Computed values

Compound & Case & Method & Remark & Ti local moment for q = +2 (PAW sphere) [μB] & Ti local moment for q = +1 (PAW sphere) [μB] & Ti local moment for q = 0 (PAW sphere) [μB] \\
\hline
4H-silicon carbide & titanium in an interstitial position & r²SCAN & the spin is unsure; a lower state may be missing & 1.17 & 1.57 & 1.04 \\